Simulation summary

## SrCaSe2 (P4/nmm), Sr_{i}, optimal growth conditions for forming the defect
r2SCAN+rVV10 with HSE06 band edges results
remark: further charges may be stable
formation energy with Fermi level at valence band top (charge +2): -1.75 eV
formation energy with Fermi level at valence band top (charge +1): 1.14 eV

## Mg2PtAu (P4/mmm)
DFT-r2SCAN results
field gradient Vzz (Pt): 10.2 ×10²¹ V/m²
field gradient's asymmetry (Pt): 0.12

## R-3m Al4C3 (0001)/P21/c Bi2O3 (010) stack
r2SCAN+rVV10 with HSE06 band edges results
remark: this method missed its lab check
conduction offset (film less substrate): 0.42 eV

## YZr2Ag (P4mm)
DFT-r2SCAN results
electrons outside the atoms per formula unit: 0.14

## AuBi3 (P21/m), 197Au Mössbauer resonance
r2SCAN+rVV10 results
quadrupole splitting (Au): 0.58 mm/s
field gradient Vzz (Au): 5.24 ×10²¹ V/m²
field gradient's asymmetry (Au): 0.52

## RbRhIrSb2 (I-4m2), 193Ir Mössbauer resonance
r2SCAN+rVV10 results
quadrupole splitting (Ir): 1.63 mm/s
field gradient Vzz (Ir): 10.6 ×10²¹ V/m²
field gradient's asymmetry (Ir): 0.00

## LaPd3Pt2 (P6/mmm)
DFT-r2SCAN results
field gradient Vzz (Pt): -12.3 ×10²¹ V/m²
field gradient's asymmetry (Pt): 0.00

## α-quartz SiO2, (V_{O} + N_{O}) complex
DFT-HSE06 results
remark: N_O–v_O(0) is lower with its parts further apart
binding energy (positive if they attract) (between neutral defects): 0.09 eV

## CeCrZrO6 (P42nm)
r2SCAN+SOC results
magnetic anisotropy constant: 0.041 MJ/m³
magnetic anisotropy energy: 0.029 meV per magnetic atom

## Na3NpSb2Te6 (C2/m)
r2SCAN+rVV10 results
largest spin moment within a sphere: 3.84 μB

## Co5B2P (I4/mcm)
DFT-r2SCAN results
width of hyperbolic range: 0.00 eV

## Ti3Mn4Si4 (Immm)
r2SCAN+SOC results
magnetic anisotropy constant: 0.16 MJ/m³
magnetic anisotropy energy: 0.039 meV per magnetic atom